r²SCAN+rVV10 gives R-3m PtCoO2(01-12) on P42/mnm SnO2(100), fit 4 (remark: this method failed a lab check: work of separation) a work of separation of 1.37 J/m^2. r²SCAN+rVV10 gives Fm-3m BaF2(111) on Fm-3m PbS(111) a work of separation of 0.283 J/m^2, a minimum atom–atom distance between film and substrate of 3.10 angstrom and an interface dipole Δ of -0.122 eV. r²SCAN+rVV10 gives Ir (110) grown on Nb3Au (110), coincidence cell 3 a work of separation of 7.13 J/m^2, a minimum atom–atom distance between film and substrate of 2.51 angstrom and a work function difference (film minus the substrate) of 1.11 eV. r²SCAN+rVV10 gives MgF2 (100) grown on ThOTe (001) a work of separation of 0.169 J/m^2, a minimum atom–atom distance between film and substrate of 3.17 angstrom and an interface dipole Δ of 0.123 eV. r²SCAN+rVV10 gives Ag2MoO4 (111) grown on WS2 (0001) a work of separation of 0.582 J/m^2, a minimum atom–atom distance between film and substrate of 2.35 angstrom and an interface dipole Δ of 1.40 eV. r²SCAN+rVV10 gives NdMg2 (110) grown on BeS (110) (remark: this method failed a lab check: work of separation) a work of separation of 1.07 J/m^2. r²SCAN+rVV10 gives rhombohedral Al2O3 (0001) grown on hexagonal MoTe2 (0001) a work of separation of 0.468 J/m^2, a minimum atom–atom distance between film and substrate of 2.94 angstrom and an interface dipole Δ of 0.278 eV. r²SCAN+rVV10 predicts that P63/mmc MoTe2(0001) on P21/c Ba2TiO4(010) has a work of separation of 0.287 J/m^2, a minimum atom–atom distance between film and substrate of 3.20 angstrom and an interface dipole Δ of 0.584 eV. r²SCAN+rVV10 gives P6/mmm TaB2(10-12) on Im-3m Fe(100) a work of separation of 4.28 J/m^2, a minimum atom–atom distance between film and substrate of 2.02 angstrom and a work function difference (film minus the substrate) of 0.287 eV. r²SCAN+rVV10 predicts that V2O5 (001) grown on GaS (0001) has a work of separation of 0.214 J/m^2, a minimum atom–atom distance between film and substrate of 3.10 angstrom and an interface dipole Δ of 1.43 eV. r²SCAN+rVV10 gives hexagonal GaN (10-10) grown on MgCN2 (01-12) a work of separation of 1.63 J/m^2, a minimum atom–atom distance between film and substrate of 2.07 angstrom and an interface dipole Δ of 1.01 eV. r²SCAN+rVV10 gives RuO2 (110) grown on V3B4 (110) a work of separation of 3.77 J/m^2, a minimum atom–atom distance between film and substrate of 1.42 angstrom and a work function difference (film minus the substrate) of 0.679 eV. r²SCAN+rVV10 gives KCl (100) grown on CaAgAs (10-10) a work of separation of 0.503 J/m^2, a minimum atom–atom distance between film and substrate of 2.76 angstrom and an interface dipole Δ of -0.984 eV. r²SCAN+rVV10 predicts that LaCrO3 (100) grown on perovskite CaSnO3 (100) has a work of separation of 3.40 J/m^2, a minimum atom–atom distance between film and substrate of 2.00 angstrom and an interface dipole Δ of -0.463 eV. r²SCAN+rVV10 predicts that YP (100) grown on InN (10-10) (remark: this method failed a lab check: work of separation) has a work of separation of 1.25 J/m^2. r²SCAN+rVV10 predicts that Fm-3m NaCl(100) on Fm-3m SrO(100) has a work of separation of 0.289 J/m^2, a minimum atom–atom distance between film and substrate of 2.47 angstrom and an interface dipole Δ of 0.0711 eV.